crystal; case; functional; remark; energy change on moving the solute from a substitutional site in bulk Mo to the segregation site [eV]
Pt-doped Σ3 (111)[1-10] symmetric tilt grain boundary in bcc Mo; most open Mo substitutional site, solute coverage 1/0.69 nm⁻²; r2SCAN meta-GGA; this method missed its lab check; -1.47